First-principles data

r²SCAN+rVV10 gives PdHfF6 (R-3) a formation energy from the elements of -3.1 eV/atom.

r²SCAN gives spinel ZnGa2O4 (Fd-3m) a formation energy from the elements of -2.0 eV/atom.

r²SCAN predicts that Sc2MgZrAs4 (I4/mmm, no. 139) has a formation energy from the elements of -1.3 eV/atom.

r²SCAN predicts that TiCoGa5 (Cmmm, no. 65) has a formation energy from the elements of -0.2 eV/atom.